Computed values

| crystal | symmetry | system | expt. | functional | remark | result |
|---|---|---|---|---|---|---|
| In2SeS | P2_1/m | 2D sheet, 2-layer | - | PBE+D3(BJ) | - | ionization energy 5.60 eV |
| zincblende ZnS | F-43m | - | band gap = 3.6 eV (sphalerite, at Γ) | HSE06 hybrid DFT | - | calculated band gap Eg 3.24 eV |
| NiPtSi2 | Pmn2_1 | - | - | DFT (PBE) | - | average DOS within approximately ±0.4 eV of the Fermi level 0.297 states/eV per atom |
| Sn2S3Se | Pm | - | - | PET-OMat-S (machine-learned potential) | doubtful: it includes the strain energy of another functional's geometry | enthalpy of formation -0.35 eV per atom |
| Mg2Si(111) | Fm-3m | 14.6 Å thin film | - | HSE06@PBE | - | ionization energy 3.52 eV |
| Ga2PAs(11-20) | P3m1 | 5.9 Å thin film | - | HSE06@PBE | - | ionization energy 5.84 eV |
| cristobalite-type BPO4 | I-4 | cadmium substituting for boron (Cd_B), 1-in-5 replacement | - | DFT (PBE) | - | substitution energy E_sub 5.40 eV |
| ScTaMo4 | F-43m | W substituting for Mo, 25% W | - | DFT (PBE) | - | average DOS within approximately ±0.4 eV of the Fermi level 0.545 states/eV per atom |
| Al2PAs | R3m | neutral antisite phosphorus on the arsenic sublattice (P_As), 64 atoms per supercell | - | HSE06+D4 | - | calculated largest energy gap near the Fermi level 2.075 eV; calculated gap between the highest occupied and lowest unoccupied levels 2.075 eV |
| tetragonal TiPbO3 | - | - | a = 3.902, c = 4.147 Å (tetragonal) | DFT (PBEsol) | - | unit cell dimension a 3.875 angstrom; cell length c 4.190 angstrom |
| stannite SnCdCu2Te4 | - | neutral copper monovacancy (V_Cu), 32 atoms per supercell | - | r2SCAN meta-GGA | - | average outward displacement of the defect's nearest neighbors -0.086 angstrom; maximum atomic displacement in the host lattice 0.117 angstrom |
| YCl | - | 2D sheet | - | DFT (PBEsol) | - | E_vac − EF 4.74 eV |
| cinnabar-type CdTe(10-10) | - | 17.0 Å thin film | - | DFT (PBEsol) | - | average nearest-neighbor distance 2.758 angstrom; film thickness t from the outermost nuclear positions 16.70 angstrom; minimum atomic pair distance r_min 2.694 angstrom |
| AlGa5N6 | Cm | - | - | PBE0@PBE | - | calculated largest energy gap near the Fermi level 4.231 eV; calculated gap between the highest occupied and lowest unoccupied levels 4.231 eV |
| ferroelectric TaLiO3 | R3c | neutral tantalum monovacancy (V_Ta), 40 atoms per supercell | undoped TaLiO3 (R3c): band gap = 4.7 eV | DFT (PBEsol) | - | calculated largest energy gap near the Fermi level 2.385 eV; calculated gap between the highest occupied and lowest unoccupied levels 0.000 eV |
| Ba2CuScO4 | P4/mmm | neutral Sc interstitial, 32-atom cell | - | DFT (PBE) | - | total spin moment per cell 1 μ_B; largest local magnetic moment (spin contribution) 0.404 μ_B |